Calculated properties

Gd3AgO6 (space group P-1); r2SCAN meta-GGA; electron mass (at 10° from b) 0.92 m_e; electron mass (at 8° from [10−1]) 2.4 m_e; electron mass (at 31° from the normal to the bc plane) 4.8 m_e